Calculated properties

* TiW2NbO8, (010) film, about 10 Å thick (on the ordered crystal's own axes), with S for the outermost O: optPBE-vdW WF 5.03 eV
* FeRhPdZn(110) slab (F-43m), 4.2 Å thick film: DFT-r2SCAN surface energy per unit area 1.75 J/m²
* TiCrC$_2$ (P6$_3$/mmc), neutral vacancy on the Cr sublattice, 32-atom simulation cell, with respect to the elemental phases: DFT-r2SCAN formation enthalpy 4.82 eV
* rhombohedral WCoMg2O6 (No. 146): PBEsol+DMFT highest long-lived on-site d-electron moment in the paramagnetic (PM) phase 2.839 μ_B, largest instantaneous d-shell moment m$_{inst}$ 2.870 μ_B
* SrRhAl4Si2 (P4/mmm), Ag substituting for Rh, 12.5% Ag: DFT-r2SCAN near-Fermi-level density of states (DOS, window half-width ≈ 0.4 eV) 0.229 states/eV per atom
* PdF$_4$(100) slab (Fdd2), 11.5 Å thick film: HISS calculated minimum direct band gap 2.496 eV
* InSbS2Se (P21/m), sheet, 1 layer: r2SCAN+D3(BJ) energy of cleavage 0.45 J/m²
* CuGePSe (R3m), Sb substituting for Se, 1 in 13: DFT-r2SCAN ΔE$_{sub}$ 1.66 eV
* Mg$_4$ZnIn$_5$(110) slab (P4/mmm), 6.7 Å thick film: r2SCAN+SOC (remark: doubtful: it includes the strain energy of another functional's geometry) surface energy per unit area 0.63 J/m²
* Sn$_3$SiGe (R3m): PET-OMAD-S (machine-learned potential) bulk modulus B$_0$ 49 GPa
* SbNO (Cc): DFT-HSE06 directionally averaged hole effective mass (harmonic mean) 2.530 mₑ
* YAlSn$_2$ (P4/mmm), neutral Y on the Al site, 32-atom simulation cell, with respect to the elemental phases: DFT-PBEsol (remark: doubtful) formation enthalpy -0.88 eV
* GaAl$_2$P$_3$ (Cmc2$_1$): DFT-HSE06 volume 20.5 A^3/atom
* B19 TiAu(100) slab, 13.8 Å thick film: HSE12s (remark: doubtful: it includes the strain energy of another functional's geometry) surface energy per unit area 1.53 J/m²
* NiAs-type IrSn (P6$_3$/mmc): LAK near-Fermi-level density of states (DOS, window half-width ≈ 0.4 eV) 0.393 states/eV per atom
* K$_2$BC$_3$N$_3$(010) slab (Fdd2), 6.6 Å thick film: DFT (LDA) ionization energy 4.01 eV